DFT results

| Crystal | Symmetry | Functional | Remark | Formation energy from the elements [eV/atom] |
|---|---|---|---|---|
| C2NTi3 | No. 164 | DFT-HSE06 | doubtful: it includes the strain energy of another functional's geometry | -1.34 |
| ZrCuAg | I4mm | AM05 | - | -0.07 |
| AlInPSb | No. 17 | DFT-PBEsol | - | -0.17 |
| Ga2N2NbTi3 | No. 156 | DFT-PBEsol | - | -1.22 |